Simulation summary

Ta2V3Mo (R-3m) by SevenNet-0 (machine-learned potential) => cell volume per atom 16 Å3/atom
CdPbO3 (R-3) by r2SCAN+rVV10 => cell volume per atom 14 Å3/atom